Crystal; Space group; Method; Result
Zr3Rh2CuAl3; P-62m; DFT (r2SCAN); "unscreened plasma frequency 3.36 eV; rms Fermi velocity ⟨v_F²⟩^(1/2) 4.86 ×10⁵ m/s; product of resistivity and mean free path 24.5 ×10⁻¹⁶ Ω m²; min. plasma freq. 1.76 eV; maximum plasma energy ħω_p 5.26 eV; ρλ along the most favorable axis 11.1 ×10⁻¹⁶ Ω m²"
CaYNi4P4; P4/mmm; DFT (r2SCAN); "unscreened plasma frequency 4.17 eV; rms Fermi velocity ⟨v_F²⟩^(1/2) 5.08 ×10⁵ m/s; product of resistivity and mean free path 14.6 ×10⁻¹⁶ Ω m²; min. plasma freq. 4.15 eV; maximum plasma energy ħω_p 4.20 eV; ρλ along the most favorable axis 14.6 ×10⁻¹⁶ Ω m²"
Ta4NiP; P4/mcc; DFT (r2SCAN); "unscreened plasma frequency 3.15 eV; rms Fermi velocity ⟨v_F²⟩^(1/2) 3.02 ×10⁵ m/s; product of resistivity and mean free path 15.9 ×10⁻¹⁶ Ω m²; min. plasma freq. 2.62 eV; maximum plasma energy ħω_p 4.00 eV; ρλ along the most favorable axis 10.0 ×10⁻¹⁶ Ω m²"
La3AsN; C2/m; r2SCAN+rVV10; "unscreened plasma frequency 1.53 eV; rms Fermi velocity ⟨v_F²⟩^(1/2) 2.34 ×10⁵ m/s; product of resistivity and mean free path 53.7 ×10⁻¹⁶ Ω m²; min. plasma freq. 1.15 eV; maximum plasma energy ħω_p 1.70 eV; ρλ along the most favorable axis 43.5 ×10⁻¹⁶ Ω m²"
Sc4PS3; Cmmm; DFT (r2SCAN); "unscreened plasma frequency 4.79 eV; rms Fermi velocity ⟨v_F²⟩^(1/2) 6.00 ×10⁵ m/s; product of resistivity and mean free path 13.7 ×10⁻¹⁶ Ω m²; min. plasma freq. 4.45 eV; maximum plasma energy ħω_p 5.08 eV; ρλ along the most favorable axis 12.5 ×10⁻¹⁶ Ω m²"
Mg2PtAg; P4/mmm; DFT (r2SCAN); "unscreened plasma frequency 7.33 eV; rms Fermi velocity ⟨v_F²⟩^(1/2) 9.78 ×10⁵ m/s; product of resistivity and mean free path 9.71 ×10⁻¹⁶ Ω m²; min. plasma freq. 7.02 eV; maximum plasma energy ħω_p 7.92 eV; ρλ along the most favorable axis 9.71 ×10⁻¹⁶ Ω m²"
CuTi6N4; Cmcm; DFT (r2SCAN); "unscreened plasma frequency 2.63 eV; rms Fermi velocity ⟨v_F²⟩^(1/2) 2.60 ×10⁵ m/s; product of resistivity and mean free path 20.0 ×10⁻¹⁶ Ω m²; min. plasma freq. 2.35 eV; maximum plasma energy ħω_p 2.98 eV; ρλ along the most favorable axis 15.8 ×10⁻¹⁶ Ω m²"
AgCu3Co4O12; Im-3; r2SCAN+U; "unscreened plasma frequency 1.58 eV; rms Fermi velocity ⟨v_F²⟩^(1/2) 1.25 ×10⁵ m/s; product of resistivity and mean free path 26.0 ×10⁻¹⁶ Ω m²; charge-current spin polarization Pj -99 %"
La2MgGaSe5; Cmc21; r2SCAN+rVV10; "unscreened plasma frequency 2.24 eV; rms Fermi velocity ⟨v_F²⟩^(1/2) 4.56 ×10⁵ m/s; product of resistivity and mean free path 50.9 ×10⁻¹⁶ Ω m²; min. plasma freq. 0.61 eV; maximum plasma energy ħω_p 3.62 eV; ρλ along the most favorable axis 20.8 ×10⁻¹⁶ Ω m²"
Y2CoPd; P4/mmm; DFT (r2SCAN); "unscreened plasma frequency 4.89 eV; rms Fermi velocity ⟨v_F²⟩^(1/2) 6.45 ×10⁵ m/s; product of resistivity and mean free path 13.7 ×10⁻¹⁶ Ω m²; min. plasma freq. 4.61 eV; maximum plasma energy ħω_p 5.03 eV; ρλ along the most favorable axis 12.7 ×10⁻¹⁶ Ω m²"
Pd5Ag2Sb; I4/mmm; DFT (r2SCAN); "unscreened plasma frequency 4.49 eV; rms Fermi velocity ⟨v_F²⟩^(1/2) 5.40 ×10⁵ m/s; product of resistivity and mean free path 14.2 ×10⁻¹⁶ Ω m²; min. plasma freq. 4.20 eV; maximum plasma energy ħω_p 5.01 eV; ρλ along the most favorable axis 12.1 ×10⁻¹⁶ Ω m²"
Gd2Fe17N3; R-3m; DFT (r2SCAN); "unscreened plasma frequency 1.95 eV; rms Fermi velocity ⟨v_F²⟩^(1/2) 2.14 ×10⁵ m/s; product of resistivity and mean free path 31.1 ×10⁻¹⁶ Ω m²; min. plasma freq. 1.89 eV; maximum plasma energy ħω_p 2.08 eV; ρλ along the most favorable axis 28.9 ×10⁻¹⁶ Ω m²"
Sr2NiZn7; P-4m2; DFT (r2SCAN); "unscreened plasma frequency 5.21 eV; rms Fermi velocity ⟨v_F²⟩^(1/2) 6.25 ×10⁵ m/s; product of resistivity and mean free path 12.0 ×10⁻¹⁶ Ω m²; min. plasma freq. 3.76 eV; maximum plasma energy ħω_p 5.80 eV; ρλ along the most favorable axis 9.53 ×10⁻¹⁶ Ω m²"
Pd2HfSn; Pmmn; DFT (r2SCAN); "unscreened plasma frequency 2.87 eV; rms Fermi velocity ⟨v_F²⟩^(1/2) 4.18 ×10⁵ m/s; product of resistivity and mean free path 26.8 ×10⁻¹⁶ Ω m²; min. plasma freq. 2.51 eV; maximum plasma energy ħω_p 3.06 eV; ρλ along the most favorable axis 23.5 ×10⁻¹⁶ Ω m²"
Ag2SF; Imma; DFT (r2SCAN); "unscreened plasma frequency 3.31 eV; rms Fermi velocity ⟨v_F²⟩^(1/2) 4.26 ×10⁵ m/s; product of resistivity and mean free path 19.9 ×10⁻¹⁶ Ω m²; min. plasma freq. 1.89 eV; maximum plasma energy ħω_p 4.44 eV; ρλ along the most favorable axis 11.2 ×10⁻¹⁶ Ω m²"
L11 CoPt; R-3m; DFT (r2SCAN); "unscreened plasma frequency 6.92 eV; rms Fermi velocity ⟨v_F²⟩^(1/2) 5.31 ×10⁵ m/s; product of resistivity and mean free path 6.54 ×10⁻¹⁶ Ω m²; min. plasma freq. 5.45 eV; maximum plasma energy ħω_p 7.55 eV; ρλ along the most favorable axis 5.43 ×10⁻¹⁶ Ω m²"
V4Mn3Ni; Pmmm; DFT (r2SCAN); "unscreened plasma frequency 4.37 eV; rms Fermi velocity ⟨v_F²⟩^(1/2) 3.68 ×10⁵ m/s; product of resistivity and mean free path 11.0 ×10⁻¹⁶ Ω m²; min. plasma freq. 4.03 eV; maximum plasma energy ħω_p 4.71 eV; ρλ along the most favorable axis 9.55 ×10⁻¹⁶ Ω m²"
Tl3WO7; Cmcm; DFT (r2SCAN); "unscreened plasma frequency 1.77 eV; rms Fermi velocity ⟨v_F²⟩^(1/2) 4.46 ×10⁵ m/s; product of resistivity and mean free path 73.1 ×10⁻¹⁶ Ω m²; min. plasma freq. 0.55 eV; maximum plasma energy ħω_p 2.91 eV; ρλ along the most favorable axis 27.6 ×10⁻¹⁶ Ω m²"
Co5SiB2; I4/mcm; DFT (r2SCAN); "unscreened plasma frequency 3.52 eV; rms Fermi velocity ⟨v_F²⟩^(1/2) 3.54 ×10⁵ m/s; product of resistivity and mean free path 16.7 ×10⁻¹⁶ Ω m²; min. plasma freq. 3.37 eV; maximum plasma energy ħω_p 3.60 eV; ρλ along the most favorable axis 16.6 ×10⁻¹⁶ Ω m²"
Sc3Rh2Al9; Immm; DFT (r2SCAN); "unscreened plasma frequency 3.03 eV; rms Fermi velocity ⟨v_F²⟩^(1/2) 4.91 ×10⁵ m/s; product of resistivity and mean free path 28.1 ×10⁻¹⁶ Ω m²; min. plasma freq. 2.67 eV; maximum plasma energy ħω_p 3.37 eV; ρλ along the most favorable axis 25.7 ×10⁻¹⁶ Ω m²"
YCu2In5; Immm; DFT (r2SCAN); "unscreened plasma frequency 4.89 eV; rms Fermi velocity ⟨v_F²⟩^(1/2) 8.59 ×10⁵ m/s; product of resistivity and mean free path 18.5 ×10⁻¹⁶ Ω m²; min. plasma freq. 4.16 eV; maximum plasma energy ħω_p 5.49 eV; ρλ along the most favorable axis 15.2 ×10⁻¹⁶ Ω m²"
filled skutterudite SmFe4P12; -; DFT (r2SCAN); "unscreened plasma frequency 1.59 eV; rms Fermi velocity ⟨v_F²⟩^(1/2) 1.72 ×10⁵ m/s; product of resistivity and mean free path 38.7 ×10⁻¹⁶ Ω m²"
LaPt4Cu; P-6m2; DFT (r2SCAN); "unscreened plasma frequency 3.27 eV; rms Fermi velocity ⟨v_F²⟩^(1/2) 2.84 ×10⁵ m/s; product of resistivity and mean free path 15.7 ×10⁻¹⁶ Ω m²; min. plasma freq. 2.95 eV; maximum plasma energy ħω_p 3.83 eV; ρλ along the most favorable axis 10.9 ×10⁻¹⁶ Ω m²"
Y4Sb2Te; I-42d; r2SCAN+rVV10; "unscreened plasma frequency 1.88 eV; rms Fermi velocity ⟨v_F²⟩^(1/2) 2.37 ×10⁵ m/s; product of resistivity and mean free path 34.2 ×10⁻¹⁶ Ω m²; min. plasma freq. 1.84 eV; maximum plasma energy ħω_p 1.96 eV; ρλ along the most favorable axis 31.7 ×10⁻¹⁶ Ω m²"